compound  space group  method  result
C7H4Cl4FGaO  P21/m  r²SCAN+SOC  VB spin splitting 0.00 meV; linear-in-k valence-band spin-splitting parameter 0.00 eV Å; SOC-induced conduction-band spin splitting 0.00 meV; k-linear conduction-band spin-splitting coefficient 0.00 eV Å
IrI₄  No. 12  r²SCAN+SOC  VB spin splitting 0.00 meV; linear-in-k valence-band spin-splitting parameter 0.00 eV Å; SOC-induced conduction-band spin splitting 0.00 meV; k-linear conduction-band spin-splitting coefficient 0.00 eV Å
IrSnTe  No. 14  r²SCAN+SOC  VB spin splitting 0.00 meV; linear-in-k valence-band spin-splitting parameter 0.00 eV Å; SOC-induced conduction-band spin splitting 0.00 meV; k-linear conduction-band spin-splitting coefficient 0.00 eV Å
C11H19N3O3  P1  r²SCAN+SOC  VB spin splitting 0.00 meV; SOC-induced conduction-band spin splitting 0.00 meV
hexagonal MgRbF₃  -  r²SCAN+SOC  VB spin splitting 0.00 meV; linear-in-k valence-band spin-splitting parameter 0.00 eV Å; SOC-induced conduction-band spin splitting 0.00 meV; k-linear conduction-band spin-splitting coefficient 0.00 eV Å
orthorhombic FeSe₂  -  r²SCAN+SOC  VB spin splitting 0.00 meV; linear-in-k valence-band spin-splitting parameter 0.00 eV Å; SOC-induced conduction-band spin splitting 0.00 meV; k-linear conduction-band spin-splitting coefficient 0.00 eV Å
Ag₂ZrB₂O₆  No. 12  r²SCAN+SOC  VB spin splitting 0.00 meV; linear-in-k valence-band spin-splitting parameter 0.00 eV Å; SOC-induced conduction-band spin splitting 0.00 meV; k-linear conduction-band spin-splitting coefficient 0.00 eV Å
YBi(BO3)2  R-3  r²SCAN+SOC  VB spin splitting 0.00 meV; linear-in-k valence-band spin-splitting parameter 0.00 eV Å; SOC-induced conduction-band spin splitting 0.00 meV; k-linear conduction-band spin-splitting coefficient 0.00 eV Å
MgSr₂Se₃  No. 62  r²SCAN+SOC  VB spin splitting 0.00 meV; linear-in-k valence-band spin-splitting parameter 0.00 eV Å; SOC-induced conduction-band spin splitting 0.00 meV; k-linear conduction-band spin-splitting coefficient 0.00 eV Å
SnO  Cmce  r²SCAN+SOC  VB spin splitting 0.00 meV; linear-in-k valence-band spin-splitting parameter 0.00 eV Å; SOC-induced conduction-band spin splitting 0.00 meV; k-linear conduction-band spin-splitting coefficient 0.00 eV Å
RhTlBr₆  No. 12  r²SCAN+SOC  VB spin splitting 0.00 meV; linear-in-k valence-band spin-splitting parameter 0.00 eV Å; SOC-induced conduction-band spin splitting 0.00 meV; k-linear conduction-band spin-splitting coefficient 0.00 eV Å
ScAgBaTe₃  No. 11  r²SCAN+SOC  VB spin splitting 0.00 meV; linear-in-k valence-band spin-splitting parameter 0.00 eV Å; SOC-induced conduction-band spin splitting 0.00 meV; k-linear conduction-band spin-splitting coefficient 0.00 eV Å
C₉H₁₁NOS  No. 2  r²SCAN+SOC  VB spin splitting 0.00 meV; linear-in-k valence-band spin-splitting parameter 0.00 eV Å; SOC-induced conduction-band spin splitting 0.00 meV; k-linear conduction-band spin-splitting coefficient 0.00 eV Å
BiTlGeS₃  No. 11  r²SCAN+SOC  VB spin splitting 0.00 meV; linear-in-k valence-band spin-splitting parameter 0.00 eV Å; SOC-induced conduction-band spin splitting 0.00 meV; k-linear conduction-band spin-splitting coefficient 0.00 eV Å
Li4HI5  Cm  r²SCAN+SOC  VB spin splitting 0.00 meV; linear-in-k valence-band spin-splitting parameter 0.06 eV Å; SOC-induced conduction-band spin splitting 10 meV; k-linear conduction-band spin-splitting coefficient 0.17 eV Å
ordered Hg₀.₅Cd₀.₅Te  No. 31  r²SCAN+SOC  VB spin splitting 0.00 meV; linear-in-k valence-band spin-splitting parameter 0.33 eV Å; SOC-induced conduction-band spin splitting 13 meV; k-linear conduction-band spin-splitting coefficient 1.6 eV Å
C₁₅H₁₄BrNO₃  No. 2  r²SCAN+SOC  VB spin splitting 0.00 meV; linear-in-k valence-band spin-splitting parameter 0.00 eV Å; SOC-induced conduction-band spin splitting 0.00 meV; k-linear conduction-band spin-splitting coefficient 0.00 eV Å
gamma′-V₂O₅  -  r²SCAN+SOC  VB spin splitting 0.00 meV; linear-in-k valence-band spin-splitting parameter 0.00 eV Å; SOC-induced conduction-band spin splitting 0.00 meV; k-linear conduction-band spin-splitting coefficient 0.00 eV Å
K2TeSe4  C2/m  r²SCAN+SOC  VB spin splitting 0.00 meV; linear-in-k valence-band spin-splitting parameter 0.00 eV Å; SOC-induced conduction-band spin splitting 0.00 meV; k-linear conduction-band spin-splitting coefficient 0.00 eV Å
Sr6N3HCl2  P-3m1  r²SCAN+SOC  VB spin splitting 0.00 meV; linear-in-k valence-band spin-splitting parameter 0.00 eV Å; SOC-induced conduction-band spin splitting 0.00 meV; k-linear conduction-band spin-splitting coefficient 0.00 eV Å
Cs2SeOF4  Cmcm  r²SCAN+SOC  VB spin splitting 0.00 meV; linear-in-k valence-band spin-splitting parameter 0.00 eV Å; SOC-induced conduction-band spin splitting 0.00 meV; k-linear conduction-band spin-splitting coefficient 0.00 eV Å
In₂MgN₂  No. 166  r²SCAN+SOC  VB spin splitting 0.00 meV; linear-in-k valence-band spin-splitting parameter 0.00 eV Å; SOC-induced conduction-band spin splitting 0.00 meV; k-linear conduction-band spin-splitting coefficient 0.00 eV Å
CeAs₂O₆F₂  No. 164  r²SCAN+SOC  VB spin splitting 0.00 meV; linear-in-k valence-band spin-splitting parameter 0.00 eV Å; SOC-induced conduction-band spin splitting 0.00 meV; k-linear conduction-band spin-splitting coefficient 0.00 eV Å
Al₂Mg₂SrN₄  No. 8  r²SCAN+SOC  VB spin splitting 3 meV; SOC-induced conduction-band spin splitting 0.00 meV